Computed values

Task: estimate the GGA-PBEsol result for polar Pca2₁ ZrO2 with cation-site fractions of 6.25% Sr and 6.25% Mo (cell and ions relaxed to zero stress, single Zr28Sr2Mo2O64 SQS cell) (remark: not checked against measurements).
Answer: mean electronic dielectric constant 5.68

Task: estimate the r²SCAN result for oxygen-deficient, yttrium-doped HfO2 in the polar Pca21 structure (compensating vacancies on 3.12% of O sites, dopants on 12.5% of cation sites and filling adjacent cation layers one by one along the c axis) (Hf28Y4O62 cell at its equilibrium lattice parameters) (remark: not checked against measurements; a more distorted form of the stress-free polar phase is lower).
Answer: mean electronic dielectric constant 4.58

Task: estimate the LDA result for Cr-doped, O-deficient tetragonal ZrO2 (P42/nmc) with Cr on 18.8% of cation sites and compensating vacancies on 4.69% of O sites (cell and ions relaxed to zero stress, single Zr26Cr6O61 SQS cell) (remark: not checked against measurements; the tetragonal cell is distorted, and is tetragonal only on average; the gap is narrow, which makes responses unsure).
Answer: mean electronic dielectric constant 6.15

Task: estimate the GGA-PBEsol result for HfO2, tetragonal, S.G. P42/nmc, 6.25% of cation sites occupied by C (cell and ions relaxed to zero stress, single Hf30C2O64 SQS cell) (remark: not checked against measurements; the tetragonal cell is distorted, and is tetragonal only on average; the cell is held, and may deform if free).
Answer: mean electronic dielectric constant 5.00

Q: What does LDA give for polar orthorhombic (Pca21) HfO2 with Sc on 6.25% of the cation sites and F on 3.12% of the anion sites (stress-free, one quasi-random Hf30Sc2O62F2 cell) (remark: not checked against measurements)?
A: The mean electronic dielectric constant is 5.08.

Task: estimate the r2SCAN+rVV10 result for tetragonal (P42/nmc) ZrO2 with La on 6.25% of the cation sites and compensating vacancies on 1.56% of the O sites (clamped to the polar phase's (111) plane at -2% biaxial strain, in its own lowest orientation, one quasi-random Zr30La2O63 cell) (remark: not checked against measurements).
Answer: mean electronic dielectric constant 5.03

Task: estimate the r²SCAN result for germanium-substituted P21/c ZrO2 (6.25% of cation sites) with the dopants filling adjacent cation planes in turn, the planes stacked along the polar phase's b axis (Zr30Ge2O64 cell at its equilibrium lattice parameters) (remark: not checked against measurements).
Answer: mean electronic dielectric constant 4.80

Task: estimate the r2SCAN+rVV10 result for La-doped, O-deficient tetragonal HfO2 (P42/nmc) with La on 6.25% of cation sites and compensating vacancies on 1.56% of O sites (Hf30La2O63 SQS supercell, one configuration, matched to the polar phase's (001) plane at -1% biaxial strain, own lowest-energy orientation) (remark: not checked against measurements; the tetragonal cell is distorted, and is tetragonal only on average).
Answer: mean electronic dielectric constant 4.69

Q: What does LDA give for Sc-substituted polar orthorhombic HfO2 with Sc on 18.8% of cation sites and 4.69% of the O sites vacant to compensate it (cell and ions relaxed to zero stress, single Hf26Sc6O61 SQS cell) (remark: not checked against measurements; the polar phase is strongly distorted; a more distorted form of the stress-free polar phase is lower)?
A: The mean electronic dielectric constant is 5.07.

Q: What does GGA-PBEsol give for Ga-doped, O-deficient tetragonal Hf0.5Zr0.5O2 (P42/nmc) with Ga on 12.5% of cation sites and compensating vacancies on 3.12% of O sites (Hf14Zr14Ga4O62 SQS supercell, one configuration, matched to the polar phase's (111) plane at -2% biaxial strain, own lowest-energy orientation) (remark: not checked against measurements; the tetragonal cell is distorted, and is tetragonal only on average)?
A: The mean electronic dielectric constant is 5.21.

Q: What does GGA-PBEsol give for 6.25 cat.% Sc-doped tetragonal HfO2 (P42/nmc) with 1.56% compensating plus 3.12% uncompensated vacancies on the O sites (cell and ions relaxed to zero stress, single Hf30Sc2O61 SQS cell) (remark: not checked against measurements; the tetragonal cell is distorted, and is tetragonal only on average)?
A: The mean electronic dielectric constant is 5.52.

Task: estimate the GGA-PBEsol result for tetragonal (P42/nmc) Hf0.25Zr0.75O2 (stress-free, one quasi-random Zr24Hf8O64 cell) (remark: not checked against measurements).
Answer: mean electronic dielectric constant 5.49

Task: estimate the GGA-PBEsol result for monoclinic Hf0.5Zr0.5O2, space group P21/c, doped with antimony (12.5% of cation sites) and containing 3.12% compensating oxygen vacancies (cell and ions relaxed to zero stress, single Hf14Zr14Sb4O62 SQS cell) (remark: not checked against measurements).
Answer: mean electronic dielectric constant 5.40

Task: estimate the r²SCAN result for tetragonal (P42/nmc) Hf0.5Zr0.5O2 with Ge on 6.25% of the cation sites and uncompensated vacancies on 1.56% of the O sites (stress-free, one quasi-random Hf15Zr15Ge2O63 cell) (remark: not checked against measurements; the tetragonal cell is distorted, and is tetragonal only on average).
Answer: mean electronic dielectric constant 4.90

Q: What does LDA give for Ga-substituted polar orthorhombic Hf0.75Zr0.25O2 with Ga on 6.25% of cation sites and 1.56% of the O sites vacant to compensate it (cell and ions relaxed to zero stress, single Hf23Zr7Ga2O63 SQS cell) (remark: not checked against measurements)?
A: The mean electronic dielectric constant is 5.18.

Task: estimate the r2SCAN+rVV10 result for tetragonal (P42/nmc) Hf0.5Zr0.5O2 with Ga on 12.5% of the cation sites and Ta on 12.5% of the cation sites (stress-free, one quasi-random Hf12Zr12Ga4Ta4O64 cell) (remark: not checked against measurements; the tetragonal cell is distorted, and is tetragonal only on average; the cell is held, and may deform if free).
Answer: mean electronic dielectric constant 4.90